Computed values

- rutile cell of 16 TiO₂ formula units with 2 Ti replaced with Al and 1 O atom removed, (101) film, biaxial strain ε = -1%, minimum-energy configuration among those sampled, P1, ideal rutile coordinate system: PBEsol (remark: not checked against measurements; the rutile cell can't hold a distortion that may lower it; for one orientation of the dopants; undoped rutile TiO2 comes out much too soft; includes local shifts around the defects) average a-axis polar displacement of titanium atoms 0.036 Å, site-averaged Ti polar displacement δ_b 0.035 Å, polar displacement parallel to c averaged over titanium sites 0.011 Å